DFT results

| Crystal | Space group | System | Theory | Longitudinal elastic constant supplied to AMSET [GPa] |
|---|---|---|---|---|
| RbAuS | Cmcm | temperature: 300, bands: hse06, carriers: holes, doping: 19 | strained cells' stresses (r2SCAN) | 28 |